{"formula": "CrBaF5(010) slab", "sg": "No. 19", "case": "terminated by a half layer of F, with BaCrF, F, a half layer of F and F beneath", "xc": "r2SCAN+U", "Δz of surface F (positive away from the slab center) [Å]": -0.27}
{"formula": "TaRuSrO6(11-22) slab", "sg": "No. 149", "case": "O-terminated, with SrRuTaO4 beneath", "xc": "r2SCAN meta-GGA", "Δz of surface O (positive away from the slab center) [Å]": 0.33}
{"formula": "Fe2ScSi2(110) slab", "sg": "No. 57", "case": "Si-terminated, with Fe beneath", "xc": "r2SCAN meta-GGA", "Δz of surface Si (positive away from the slab center) [Å]": -0.18}
{"formula": "Mg4MnO5", "sg": "C2/m", "case": "(201) surface, ending in half a plane of Mn over O", "xc": "r2SCAN+U", "Δz of surface Mn (positive away from the slab center) [Å]": 0.02}